DFT results

Within r²SCAN, a N vacancy defect in wurtzite aluminium nitride (q = -1) (remark: the ground state's spin is unsure; leaves out electrons in basins with no nucleus) is found to have a 2-atom average QTAIM charge for the lower-valued of 2 kinds of Al site 1.8 Å from the defect centre of 1.81 e, a net Bader charge of one aluminum atom located 1.8 Å from the center of the defect, for the higher-valued of 2 kinds of site there of 1.90 e, a q_Bader(Al) for one atom 1.9 Å from the defect center of 1.51 e, an average partial charge from Bader analysis of 5 nitrogen atoms 3.0 Å away from the defect center of -2.39 e, a q_Bader(Al) for one atom 3.0 Å from the defect center of 2.39 e and a q_Bader(N) for one atom 3.1 Å from the defect center of -2.41 e.
An Al atom (bonded to 1 O at 2.01 Å and 8 Ti at 2.74 to 3.12 Å; in the electrode's outer plane) in a stack of a-HfO₂ between two Ti₃AlC(001) contacts was studied in r²SCAN (remark: one small model of the interface; the stack's own moments are left out), where its ground-state atoms-in-molecules (AIM) charge on Al equals -0.55 e.
Within r2SCAN on r2SCAN+rVV10 geometries, a surface Al atom (bonded to 3 O, and to Cl of the adsorbate; 0.3 Å above the adsorbate-free surface's top heavy atom) beside intact adsorbed SiMe3Cl on pristine (0001) facet of α-phase Al₂O₃ (adsorbate coverage of 0.73 per nm²) (remark: at best metastable, as a reacted form is lower) is found to have an initial-state Bader charge of Al (no core hole) of 2.46 e and a QTAIM charge of Al in the presence of the core hole, including the hole's charge of 2.89 e.
Within r2SCAN on r2SCAN+rVV10 geometries, a surface Al atom (bonded to 6 Ru and 4 Al, and to Cl of the adsorbate; 0.1 Å below the adsorbate-free surface's top heavy atom; one of 3 alike) beside reacted Si2Cl6 (split into Cl3Si2 (on Ru) and 3 × Cl (on Al and Ru)) on bare RuAl(110) (coverage 1.00 per nm²) (remark: other products may be lower) is found to have an initial-state Bader charge of Al (no core hole) of 1.95 e, a QTAIM charge of Al in the presence of the core hole, including the hole's charge of 0.66 e and a spread of the Al 2p3/2 initial-state shifts across like atoms (highest minus lowest) of 0.33 eV.
Within r2SCAN on r2SCAN+rVV10 geometries, a surface Al atom (bonded to 6 Ni and 2 Al, and to C and Al of the adsorbate; 0.3 Å above the adsorbate-free surface's top heavy atom) beside intact adsorbed AlMe3 on clean NiAl(110) surface (adsorbate coverage of 1.08 per nm²) is found to have an initial-state Bader charge of Al (no core hole) of 1.77 e and a QTAIM charge of Al in the presence of the core hole, including the hole's charge of 0.25 e.
Within r2SCAN on r2SCAN+rVV10 geometries, an Al atom (in C2H6AlO3; bonded to 2 C, and to 2 O of the surface) of the adsorbed product of the step O-AlMe2* + O3 → O-AlMe(CH2-OOOH)* (earlier: AlMe3 monomer binds at O-H and loses Me as CH4) on (101) surface of α-cristobalite SiO₂ with a single-silanol density of 4.9 nm⁻² (adsorbate coverage of 0.61 per nm²) (remark: the product may have lower forms) is found to have an initial-state Bader charge of Al (no core hole) of 2.37 e, a QTAIM charge of Al in the presence of the core hole, including the hole's charge of 2.57 e and a screening electrons gained by the adsorbate with the core hole (Bader count, which overstates charge transfer) of 0.24.
one Al atom on free-standing monolayer 1H-TaS2 with one S vacancy in the upper face (where it lands from above) was studied in rev-vdW-DF2, where its QB(Al) equals 1.04 e, its Hirshfeld spin moment of Al equals 0.00 μ_B, its net spin moment equals 0 μ_B, its shortest Al–S distance d_min equals 2.31 Å and its shortest Al–Ta distance d_min equals 2.71 Å.
An oxygen–lanthanum divacancy in rhombohedral perovskite lanthanum aluminium oxide (charge -1, atom: Al with 6 O at 1.86 to 1.95 Å, 3.2 Å from the defect) was studied in r²SCAN, where its ground-state partial charge on aluminum from Bader analysis equals 2.52 e and its change in Al Bader charge relative to the perfect crystal equals 0.00 e.